Calculated properties

Q: What does r²SCAN on HSE06 geometries give for a substitutional Cl impurity in Si (elemental silicon) (charge state +2, total spin 1/2, approximate point group C2v)?
A: The total spin population on the Cl atoms is 0.06 electrons and the total spin population on the Si atoms is 0.94 electrons.